Q: What does PBEsol+SOC give for the Ru-Co-Au compound Ru₄CoAu₄ [I4/mmm]?
A: The density of states within about 0.2 eV of the Fermi level is 1.224 states/eV per atom, the largest spin moment on one atom is 1.880 μB and the largest orbital moment on one atom, in size is 0.112 μB.

Task: estimate the r2SCAN result for Sc2FeRu3C2P2 [Cm] (-0.8% biaxial strain in the (100) plane).
Answer: density of states within about 0.2 eV of the Fermi level 0.380 states/eV per atom, energy relative to the unstrained cell 1.494 meV/atom and mean in-plane stress, positive in tension -2.133 GPa

Q: What does HSE06 give for the Zr-W compound Zr₈W [I4/mmm] (biaxially strained by -0.5% in the (001) plane)?
A: The density of states within about 0.2 eV of the Fermi level is 1.305 states/eV per atom.

Q: What does MS2 give for the Zr-Ti-Co compound ZrTiCo₂ [Fm3̄m]?
A: The density of states within about 0.2 eV of the Fermi level is 0.629 states/eV per atom, the mean Fermi velocity is 3.500 10⁵ m/s, the spin polarisation near the Fermi level is 55.07 % and the largest spin moment on one atom is 1.318 μB.

Task: estimate the PBEsol result for As4 Bi5 S1 [Immm].
Answer: density of states within about 0.2 eV of the Fermi level 0.446 states/eV per atom

Task: estimate the LDA result for the Ag-Sn compound Ag₅Sn [R32].
Answer: density of states within about 0.2 eV of the Fermi level 0.276 states/eV per atom

Q: What does MS2 give for the Co-Al compound CoAl₅ [P4/mmm] (constrained to the AgAl₅ lattice)?
A: The density of states within about 0.2 eV of the Fermi level is 0.428 states/eV per atom.

Task: estimate the r2SCAN result for the Fe-Co-Pd-Ni compound Fe₄Co₂PdNi [P4mm] (under an applied pressure of 4 GPa).
Answer: density of states within about 0.2 eV of the Fermi level 0.611 states/eV per atom, spin polarisation near the Fermi level -60.11 % and largest spin moment on one atom 3.086 μB

Task: estimate the LDA result for Fe4PtPdNi2 [Cmmm] (at 10 GPa).
Answer: density of states within about 0.2 eV of the Fermi level 0.746 states/eV per atom, spin polarisation near the Fermi level -10.22 %, largest spin moment on one atom 2.524 μB, magnetocrystalline anisotropy (positive for an easy axis) -0.027 meV/atom, magnetocrystalline anisotropy per volume (positive for an easy axis) -0.378 MJ/m³ and orbital moment of the most magnetic element 0.057 μB

Task: estimate the HSE06 result for the Ta-Hf-W compound TaHfW₂ [Fm3̄m].
Answer: density of states within about 0.2 eV of the Fermi level 0.870 states/eV per atom and mean Fermi velocity 7.138 10⁵ m/s

Task: estimate the optB88-vdW result for W2Co2NiRh [C2] (-0.8% biaxial strain in the (001) plane).
Answer: density of states within about 0.2 eV of the Fermi level 1.018 states/eV per atom

Task: estimate the LDA result for Co3 Ge1 Si2 Ti3 [P6̄] (ε_[0001] = +1.5%, uniaxial).
Answer: density of states within about 0.2 eV of the Fermi level 0.735 states/eV per atom

Task: estimate the LDA result for NbNi7 [P-6m2].
Answer: density of states within about 0.2 eV of the Fermi level 1.401 states/eV per atom

Q: What does GAM give for Zr5B4 [R-3m] (on the lattice of Zr5C4)?
A: The density of states within about 0.2 eV of the Fermi level is 0.559 states/eV per atom.

Task: estimate the r2SCAN result for MgNbCo4Ga2 [P4/mmm].
Answer: density of states within about 0.2 eV of the Fermi level 0.497 states/eV per atom, spin polarisation near the Fermi level 44.44 % and largest spin moment on one atom 0.560 μB

Task: estimate the LDA result for the Fe-Ni compound Fe₇Ni₃ [C2/m].
Answer: density of states within about 0.2 eV of the Fermi level 1.618 states/eV per atom, spin polarisation near the Fermi level 13.80 % and largest spin moment on one atom 1.989 μB

Q: What does r2SCAN+SOC give for the Ca-Li-Au-In compound Ca₂LiAuIn₄ [Amm2] (constrained to the Sr₂LiAuIn₄ lattice)?
A: The density of states within about 0.2 eV of the Fermi level is 0.356 states/eV per atom.

Task: estimate the PBEsol result for MnCo4Ga3 [Pmmm].
Answer: density of states within about 0.2 eV of the Fermi level 0.553 states/eV per atom, spin polarisation near the Fermi level 43.55 % and largest spin moment on one atom 2.822 μB

Task: estimate the PBEsol result for MoPd [Pmma].
Answer: density of states within about 0.2 eV of the Fermi level 0.821 states/eV per atom and mean Fermi velocity 3.618 10⁵ m/s

Task: estimate the HSE06 result for tantalum monosulfide (TaS) [P6₃/mmc].
Answer: density of states within about 0.2 eV of the Fermi level 0.457 states/eV per atom and mean Fermi velocity 8.150 10⁵ m/s

Task: estimate the vdW-DF-C09 result for the Sc-Ir-In compound Sc₅IrIn₄ [P4/mmm].
Answer: density of states within about 0.2 eV of the Fermi level 0.823 states/eV per atom

Q: What does PBEsol give for C1 Hf4 O1 [Cmmm]?
A: The density of states within about 0.2 eV of the Fermi level is 0.443 states/eV per atom.

Q: What does r2SCAN give for the Hf-Mn-Ru compound Hf₂Mn₃Ru [R3̄m]?
A: The density of states within about 0.2 eV of the Fermi level is 0.793 states/eV per atom, the spin polarisation near the Fermi level is -7.16 % and the largest spin moment on one atom is 2.780 μB.

Q: What does r2SCAN+SOC give for the Ti-Pt-Li compound TiPt₃Li₂ [Cmmm] (constrained to the TiPt₃Au₂ lattice)?
A: The density of states within about 0.2 eV of the Fermi level is 0.406 states/eV per atom.

Q: What does N12-SX give for Ca₂Ir₄GaSi₃ (calcium iridium gallium silicide) [P4̄m2]?
A: The density of states within about 0.2 eV of the Fermi level is 0.285 states/eV per atom.

Q: What does PBEsol give for Ta3SnSi [Cmmm] (remark: doubtful)?
A: The density of states within about 0.2 eV of the Fermi level is 0.575 states/eV per atom.

Task: estimate the PBEsol result for the W-Cu-Ag-Ga compound W₄CuAgGa₂ [Pm].
Answer: density of states within about 0.2 eV of the Fermi level 0.440 states/eV per atom

Task: estimate the r2SCAN result for the Zr-Mn-Hg compound Zr₂MnHg [P4/mmm] (under an applied pressure of 7.5 GPa).
Answer: density of states within about 0.2 eV of the Fermi level 0.759 states/eV per atom and mean Fermi velocity 3.251 10⁵ m/s

Task: estimate the r2SCAN result for PtCo3 [Pm-3m] (-2.4% biaxial strain in the (110) plane, other dimensions held).
Answer: density of states within about 0.2 eV of the Fermi level 0.838 states/eV per atom, mean Fermi velocity 3.649 10⁵ m/s, spin polarisation near the Fermi level -68.24 % and largest spin moment on one atom 2.007 μB

Q: What does LDA give for Ba₂HfBiO₆ (barium hafnium bismuth oxide) [R3̄]?
A: The density of states within about 0.2 eV of the Fermi level is 0.249 states/eV per atom.

Task: estimate the LAK result for Rb₂TaBr₆ (rubidium tantalum bromide) [Fm3̄m] (constrained to the K₂TaBr₆ lattice).
Answer: density of states within about 0.2 eV of the Fermi level 0.989 states/eV per atom

Task: estimate the PBEsol result for ZnSe2 [Fm-3m].
Answer: density of states within about 0.2 eV of the Fermi level 0.550 states/eV per atom and mean Fermi velocity 9.325 10⁵ m/s